DFT results

Calculations on InPtAl₅ (P4/mmm) with MACE-MPA-0 (machine-learned potential) yield a C11 of 131.7 GPa, a C12 of 50.91 GPa, a C13 of 61.84 GPa, a C33 of 127.0 GPa and a C44 of -1.63 GPa. With PBEsol, we obtain for ScGa₄AlAs₆ (P3m1) (remark: doubtful: the cell is unstable against strain in DFT) a C11 of 111.4 GPa, a C12 of 47.49 GPa, a C13 of 37.40 GPa, a C33 of 134.8 GPa and a C44 of -18.95 GPa.